Computed values

1. second transition state in the aqueous cleavage of the Ti-N bond of Ti(OOH)(OH)2-NHTi(OH)3 (a cluster model of titanium nitride in peroxide) by HF, 3 further explicit waters, etchant at 1 mol/L, a path on which the metal first binds the new group; at this point: Ti-N breaks: B3LYP-D4/C-PCM absolute value of the imaginary frequency 85 cm⁻¹
2. the transition state of the gas-phase protolysis Al(CH3)2Cl + HBr → Al(CH3)2Br + HCl, singlet path: ωB97X-D3(BJ) absolute value of the imaginary frequency 509 cm⁻¹, overall charge on the first reactant's atoms by Hirshfeld (stockholder) partitioning -0.03 e
3. saddle point for the gas-phase AlH(CH$_3$)$_2$ + CH$_3$SH → AlH(CH$_3$S)(CH$_3$) + CH$_4$ protonolysis reaction, singlet PES: ωB97X-D3(BJ) absolute value of the imaginary frequency 1203 cm⁻¹, Al–H distance for the extra bond between the two reactants 1.84 Å, Al-H MBO (additional reactant–reactant bond) 0.15, overall charge on the first reactant's atoms by Hirshfeld (stockholder) partitioning -0.07 e
4. transition state of the gas-phase ligand exchange TiCpCl3 + Al(CH3)3 → Ti(CH3)Cl3 + Al(CH3)2Cp, spin multiplicity 1, reaction step 2/2: ωB97X-D3(BJ) absolute value of the imaginary frequency 60 cm⁻¹, overall charge on the first reactant's atoms by Hirshfeld (stockholder) partitioning -0.11 e